Calculated properties

Formula; System; Functional; Remark; VIE [eV]; First adiabatic ionization energy [eV]; Adiabatic electron affinity Eea [eV]; Negative-ion vertical detachment energy [eV]
gaseous AlCl2(OMe); name: dichloro(methoxo)aluminium; r2SCAN-D4//ωB97X-D3(BJ); not checked against measurements; 10.49; 9.96; 1.05; 2.53